Simulation summary

Compound  Symmetry  Case  Theory  Remark  Result
C8 Ta5 Ti3  No. 160  -  r2SCAN+SOC  -  DOS near E_F (about ±0.4 eV) 0.278 states/eV per atom
xifengite (Fe5Si3)  -  Pd_Si, doped with 16.7% palladium  PBEsol+DMFT  -  long-time d-shell moment in the paramagnet (maximum over sites) 1.935 μB; largest equal-time local magnetic moment of any d shell 2.385 μB
La1 Si1 Zn1  No. 119  (100) face, 6.3-Å-thick slab  DFT (LDA)  -  work function φ 3.52 eV
Cu1 Mn1 Sr1 Te3  No. 11  (010) face, 4.1-Å-thick slab  DFT-PBEsol  -  DOS near E_F (about ±0.2 eV) 0.369 states/eV per atom; spin polarization around the Fermi energy 99.98 %; maximum site-projected spin moment 3.771 μB
Ge4 Hf1 Ni2 Ti1  No. 99  vanadium on the hafnium site, 1 in every 4 substituted  DFT-PBEsol  -  DOS near E_F (about ±0.4 eV) 0.674 states/eV per atom
Ga1 N5 Sc4  No. 71  -  DFT-r2SCAN  -  theoretical E_g 0.82 eV
Ba2 Ni1 Pt1  No. 160  (11-20) face, 8.6-Å-thick slab  DFT-r2SCAN  doubtful: it includes the strain energy of another functional's geometry  surface energy γ 0.62 J/m^2
Cr2 W3  No. 123  (110) face, 8.6-Å-thick slab  DFT-r2SCAN  -  work function φ 4.87 eV
Ir2CoNiAl4  P4/mmm  -  LDA (VWN)  -  DOS near E_F (about ±0.4 eV) 0.429 states/eV per atom; maximum site-projected spin moment 0.000 μB
Mg6GaSn  P4/mmm  neutral Mg vacancy (next to 4 Ga and 8 Mg), 32-atom cell, from the pure elements  DFT-r2SCAN  -  energy of formation 0.60 eV
Cu2Sn  P4/nmm  In substituting for Sn, 1 in 8  DFT-PBEsol  -  energy of substitution 0.21 eV
Sr6GeO8  Fm-3m  In substituting for Sr, 8.33% In  r2SCAN+D3(BJ)-ATM  doubtful  net spin magnetic moment per cell 0.111 μB; maximum site-projected spin moment 0.027 μB
Au1 La2 Si2  No. 12  -  DFT-HSE06  doubtful: it includes the strain energy of another functional's geometry  enthalpy of formation -0.86 eV atom⁻¹
Ba1 Sc1 Sn1  No. 129  (100) face, 5.0-Å-thick slab  EV93  -  DOS near E_F (about ±0.2 eV) 1.779 states/eV per atom
C3 Hf1 N3 Nb5  No. 156  v_N (q = 0) (site 1 of 3), 48-atom simulation cell  DFT-r2SCAN  -  DOS near E_F (about ±0.4 eV) 0.361 states/eV per atom
Al6 Ti1 W1  No. 12  Ti_Al (q = 0) (next to 8 Al, 1 Ti and 3 W), 24-atom simulation cell  DFT-r2SCAN  -  mean radial displacement of the defect's first coordination shell (positive outward) -0.006 Å; largest displacement magnitude among host-lattice atoms 0.043 Å